Simulation summary

Calculations on a neutral Ta vacancy in TaON [C2/m] (site 4i at 0.19 0 0.8, Ta-rich) with r2SCAN yield a formation energy of 9.63 eV.
Calculations on a neutral vacant Ca site in calciotantite (CaTa4O11) (in the calcium-rich limit) with r2SCAN yield a formation energy of 11.33 eV.
In experiments on Ir (Fm-3m), the vacancy formation energy is 1.97 eV. With r2SCAN, we obtain for a neutral monovacancy in face-centered cubic iridium (in the iridium-rich limit) a formation energy of 1.65 eV.
With r2SCAN, we obtain for a neutral vacant La site in La4Si2O7Se3 [I4_1/amd] (Wyckoff site 16h, x = 0, y = 0.01, z = 0.33, lanthanum-rich growth) a formation energy of 9.03 eV.
With r2SCAN, we obtain for a neutral vacant Ir site in Ca2MnIr3Ge4 [P-4m2] (2g (0, 0.5, 0.63), iridium-rich growth) a formation energy of 1.08 eV.
With r2SCAN, we obtain for a neutral Sr vacancy in Sr3P3N7 [P2/c] (site 2e at 0 0.04 0.25, Sr-rich) a formation energy of 6.46 eV.
Calculations on a neutral vacant Mo site in Mo5Al22 [Fdd2] (Wyckoff position 16b (0.03, 0.14, 0.77), in the Mo-rich limit) with r2SCAN yield a formation energy of 2.84 eV.
With r2SCAN, we obtain for a neutral Ge vacancy in SrMgGe [Pnma] (Ge-rich) a formation energy of 3.11 eV.
Calculations on a neutral vacant Te site in ordered InTe0.5Se0.5 [P-6m2] (in the tellurium-rich limit) with r2SCAN+rVV10 yield a formation energy of 1.91 eV.
Calculations on a neutral vacant Nd site in monazite-(Nd) (neodymium phosphate) (in the neodymium-rich limit) with r2SCAN yield a formation energy of 16.55 eV.
With r2SCAN, we obtain for a neutral vacant Mo site in β-zinc molybdate (in the molybdenum-rich limit) a formation energy of 12.79 eV.
Calculations on a neutral vacant Mg site in Sc4MgO [C2/c] (in the magnesium-rich limit) with r2SCAN yield a formation energy of 1.88 eV.
Calculations on a neutral Fe vacancy in Fe2Si [P-3m1] (site 1b at 0 0 0.5, Fe-rich) with r2SCAN yield a formation energy of 0.86 eV.
With r2SCAN, we obtain for a neutral Ru vacancy in La2Ru3Ge5 [Ibam] (site 8j at 0.09 0.65 0, Ru-rich) a formation energy of 1.31 eV.
With r2SCAN+rVV10, we obtain for a neutral vacant Mg site in La3MgBi5 [P6_3/mcm] (in the magnesium-rich limit) a formation energy of 1.64 eV.
Calculations on a neutral vacant Se site in NaCl-type mercury selenide (in the selenium-rich limit) with r2SCAN (remark: Another defect let the crystal relax to a form that is 8 meV per atom lower, so the crystal may be unstable, though in a metal so small a gain may come from the sampling of k-points) yield a formation energy of 0.30 eV.
Calculations on a neutral vacant Au site in BaAu2P4 [Fddd] (in the gold-rich limit) with r2SCAN yield a formation energy of 1.00 eV.
Calculations on a neutral vacant Mn site in hexagonal Mn3Ga (in the manganese-rich limit) with r2SCAN yield a formation energy of 1.04 eV.
Calculations on a neutral vacant O site in copper bismuth oxide [P4/ncc] (in the oxygen-rich limit) with r2SCAN yield a formation energy of 3.27 eV.
With r2SCAN, we obtain for a neutral vacant Li site in Li3Nb4O12 [P1] (under Li-rich growth conditions, 1a site at x = 0.73, y = 0.77, z = 0.74) a formation energy of 5.12 eV.
Calculations on a neutral S vacancy in Na2PdS2 [Cmc21] (site 4a at 0 0.22 0.49, S-rich) with r2SCAN yield a formation energy of 2.54 eV.
Calculations on a neutral Sc vacancy in Heusler ScPd2Sn [Fm-3m] (Sc-rich) with r2SCAN yield a formation energy of 2.60 eV.
Calculations on a neutral K vacancy in K3InP2 [Ibam] (site 4a at 0 0 0.25, K-rich) with r2SCAN+rVV10 yield a formation energy of 1.80 eV.
With r2SCAN, we obtain for a neutral Cu vacancy in Cu2UO2(PO4)2 [C2/m] (Cu-rich) a formation energy of 3.94 eV.
Calculations on a neutral vacant O site in LaAgTiO4 [P4/nmm] (Wyckoff position 2c at (0.25, 0.25, 0.9), O-rich limit) with r2SCAN yield a formation energy of 2.03 eV.
Calculations on a neutral O vacancy in forsterite (Mg2SiO4) [Pnma] (site 4c at 0.41 0.25 0.27, O-rich) with r2SCAN yield a formation energy of 6.42 eV.
Calculations on a neutral vacant O site in YCu2O4 [C2/c] (Wyckoff position 8f (0.21, 0.42, 0.1), in the O-rich limit) with r2SCAN yield a formation energy of 2.58 eV.
With r2SCAN+rVV10, we obtain for a neutral vacant S site in titanium trisulfide [P2_1/m] (Wyckoff 2e, x = 0.03, y = 0.25, z = 0.82, sulfur-rich growth conditions) a formation energy of 0.38 eV.
Calculations on a neutral vacant Ni site in Ti2Ni9Rh [P4/mmm] (Wyckoff position 1c at (0.5, 0.5, 0), Ni-rich limit) with r2SCAN yield a formation energy of 1.48 eV.
Calculations on a neutral Pd vacancy in SrMgPd [Pnma] (Pd-rich) with r2SCAN yield a formation energy of 1.75 eV.
Calculations on a neutral Te vacancy in InSb2Te4 [R-3m] (site 6c at 0 0 0.13, Te-rich) with r2SCAN+rVV10 yield a formation energy of 1.21 eV.
Calculations on a neutral vacant Te site in CuInTeS [Cc] (in the tellurium-rich limit) with r2SCAN+rVV10 yield a formation energy of 1.90 eV.